a free-standing (101) film of 6 cation layers cut from tetragonal (P42/nmc) Hf0.5Zr0.5O2, indexed on a 3.6 × 3.6 × 5.2 Å cell, Hf and Zr in alternate planes, bare, doped with 1 Ca for Hf and 1 O vacancy per 45 Å² cell, dopants in the second cation layer by one-shot HSE06 on r²SCAN+rVV10 orbitals and geometries (remark: the same calculation in r2SCAN+rVV10 missed its lab check; the doped film is only metastable; the doped film is only metastable with the dopants in the middle; includes a rearrangement of a face with the dopants in the middle) => segregation energy from the film's middle (negative if favorable) -0.865 eV per Ca